First-principles data

Formula, Space group, Theory, Result
Cu2CdGeTe2Se2, C2, r2SCAN meta-GGA, average distance from the Cu site to its 4 nearest neighbors 2.494 Å
BaLa2Zn2, #65, PET-OMat-S (machine-learned potential), bulk modulus K 13 GPa